Computed values

According to transition-state theory on r2SCAN+rVV10 (no better than guessing on published processes), the initial uptake of tricarbonyl(trimethylenemethane)ruthenium after the inhibitor butylamine (100 Pa; a layer with a one-molecule gap in each cell wherever it stays) on clean Ru(0001) vs. methylated amorphous SiO$_2$ as a proxy for SiOCH, with Si-CH$_3$ and OH densities of 2.8 and 1.4 nm⁻² (10 Pa precursor partial pressure) (remark: this method missed its lab check on sticking probabilities; first steps on ideal surfaces, not a film's selectivity; one patch of a glass that a learned potential made; the slab may have a lower form; this approach missed its lab check on selectivity; uptake on Ru(0001) may be too high; uptake on SiOCH may be too low) has a lg of the substrate-to-substrate uptake rate ratio, Ru(0001) divided by SiOCH, T = 150 °C of 11.0.